Calculated properties

Formula  Theory  Remark  Activation energy including any defect formation (along [1-10]) [eV]  Activation energy including any defect formation (along [11-2]) [eV]  Activation energy in the easiest direction minus the bulk's [eV]  Activation energy in the easiest direction minus the bulk's, plus the segregation energy [eV]
hydrogen diffusing along a symmetric Σ3 (111)[1-10] tilt grain boundary in BCC tungsten  r2SCAN  this method missed its lab check  0.68  0.68  0.46  -0.71